DFT results

We ran r2SCAN+rVV10 on PtBa4I3 (P2/c) and found that its average Bader charge of Ba is 1.23 e, its average Bader charge of Pt is -2.29 e and its average Bader charge of I is -0.88 e.
When AuAg2Cu (I4/mmm) is calculated with r²SCAN, the average Bader charge of Cu is 0.27 e, the average Bader charge of Ag is 0.09 e and the average Bader charge of Au is -0.45 e.
We ran r2SCAN+rVV10 on Bi3Sr2 (Pnna) and found that its average Bader charge of Sr is 1.38 e and its average Bader charge of Bi is -0.92 e.
When Ba2Sr3Au2 (C2/m) is calculated with r²SCAN, the average Bader charge of Ba is 0.75 e, the average Bader charge of Sr is 0.84 e and the average Bader charge of Au is -2.01 e.
We ran r²SCAN on GaIrY (Pnma) and found that its average Bader charge of Y is 1.71 e, its average Bader charge of Ir is -1.76 e and its average Bader charge of Ga is 0.05 e.
When Cs2LaInCl6 (P21/c) is calculated with r2SCAN+rVV10, the average Bader charge of Cs is 0.88 e, the average Bader charge of La is 2.10 e, the average Bader charge of In is 0.81 e and the average Bader charge of Cl is -0.78 e.
When Al2ZnPdIr2Zr3 (Amm2) is calculated with r²SCAN, the average Bader charge of Zr is 1.67 e, the average Bader charge of Ir is -2.69 e, the average Bader charge of Pd is -2.41 e, the average Bader charge of Zn is -0.12 e and the average Bader charge of Al is 1.45 e.
We ran r2SCAN+rVV10 on C18H20Au2N8 (P-1) and found that its average Bader charge of Au is 0.30 e, its average Bader charge of C is 0.41 e, its average Bader charge of N is -1.37 e and its average Bader charge of H is 0.15 e.
When PaFe2Tl3O6 (P-3m1) is calculated with r2SCAN+U, the average Bader charge of Tl is 0.67 e, the average Bader charge of Fe is 1.33 e, the average Bader charge of Pa is 2.97 e and the average Bader charge of O is -1.28 e.
When In5Co6Mn (Cmmm) is calculated with r²SCAN, the average Bader charge of Mn is 0.56 e, the average Bader charge of Co is -0.30 e and the average Bader charge of In is 0.25 e.
When Co2Sr2O5 (Ima2) is calculated with r2SCAN+U, the average Bader charge of Sr is 1.61 e, the average Bader charge of Co is 1.53 e and the average Bader charge of O is -1.26 e.
We ran r²SCAN on Ir2Ni5Co2 (P-1) and found that its average Bader charge of Co is 0.34 e, its average Bader charge of Ni is 0.07 e and its average Bader charge of Ir is -0.51 e.
We ran r²SCAN on NiCsH3 (P63/mmc) and found that its average Bader charge of Cs is 0.78 e, its average Bader charge of Ni is 0.43 e and its average Bader charge of H is -0.40 e.
When SnPd6Ti5 (Immm) is calculated with r²SCAN, the average Bader charge of Ti is 1.28 e, the average Bader charge of Pd is -1.09 e and the average Bader charge of Sn is 0.12 e.
When La2Pt8Sn (Amm2) is calculated with r²SCAN, the average Bader charge of La is 1.77 e, the average Bader charge of Pt is -0.53 e and the average Bader charge of Sn is 0.73 e.
When CoFe7 (Im-3m) is calculated with r²SCAN, the average Bader charge of Fe is 0.04 e and the average Bader charge of Co is -0.26 e.
When Au3K3Sb2 (R-3m) is calculated with r2SCAN+rVV10, the average Bader charge of K is 0.78 e, the average Bader charge of Au is -0.51 e and the average Bader charge of Sb is -0.40 e.
When Hf3Ru2Au (P4/mmm) is calculated with r²SCAN, the average Bader charge of Hf is 1.58 e, the average Bader charge of Ru is -1.65 e and the average Bader charge of Au is -1.46 e.
We ran r2SCAN+rVV10 on Tl2LiAsI6 (R3) and found that its average Bader charge of Li is 0.91 e, its average Bader charge of Tl is 0.65 e, its average Bader charge of As is 0.68 e and its average Bader charge of I is -0.48 e.
We ran r²SCAN on ZrPd12Sn3 (P4/mmm) and found that its average Bader charge of Zr is 1.83 e, its average Bader charge of Pd is -0.37 e and its average Bader charge of Sn is 0.85 e.
When Ca2Sb3 (Pnna) is calculated with r2SCAN+rVV10, the average Bader charge of Ca is 1.40 e and the average Bader charge of Sb is -0.93 e.
We ran r²SCAN on Nb2Ti2Hf (P21/m) and found that its average Bader charge of Hf is 0.46 e, its average Bader charge of Ti is 0.61 e and its average Bader charge of Nb is -0.84 e.
We ran r²SCAN on Pt2TaTi (P4/mmm) and found that its average Bader charge of Ti is 1.35 e, its average Bader charge of Ta is 1.14 e and its average Bader charge of Pt is -1.24 e.
We ran r²SCAN on LaCa3Si8 (P-4m2) and found that its average Bader charge of Ca is 1.37 e, its average Bader charge of La is 1.42 e and its average Bader charge of Si is -0.69 e.
We ran r2SCAN+U on CeBaLiBr6 (P-31c) and found that its average Bader charge of Li is 0.92 e, its average Bader charge of Ba is 1.61 e, its average Bader charge of Ce is 2.01 e and its average Bader charge of Br is -0.76 e.
We ran r²SCAN on Ti2Si2AsSe (P4mm) and found that its average Bader charge of Ti is 1.44 e, its average Bader charge of Si is -0.52 e, its average Bader charge of As is -0.90 e and its average Bader charge of Se is -0.95 e.
When CuGaO2 (I-42d) is calculated with r²SCAN, the average Bader charge of Cu is 0.70 e, the average Bader charge of Ga is 1.89 e and the average Bader charge of O is -1.30 e.
We ran r²SCAN on Fe2WAl (Fm-3m) and found that its average Bader charge of Fe is -0.84 e, its average Bader charge of W is -0.04 e and its average Bader charge of Al is 1.72 e.
When HgNaFrF6 (P312) is calculated with r²SCAN, the average Bader charge of Fr is 0.98 e, the average Bader charge of Na is 0.91 e, the average Bader charge of Hg is 1.80 e and the average Bader charge of F is -0.61 e.
When CuRhCaGe2 (I-4m2) is calculated with r²SCAN, the average Bader charge of Ca is 1.42 e, the average Bader charge of Rh is -0.72 e, the average Bader charge of Cu is -0.07 e and the average Bader charge of Ge is -0.32 e.
When ReYbN3 (C2/c) is calculated with r²SCAN, the average Bader charge of Yb is 1.78 e, the average Bader charge of Re is 2.25 e and the average Bader charge of N is -1.35 e.
When Cu2TlICl2 (P21/m) is calculated with r2SCAN+rVV10, the average Bader charge of Tl is 0.74 e, the average Bader charge of Cu is 0.46 e, the average Bader charge of I is -0.33 e and the average Bader charge of Cl is -0.67 e.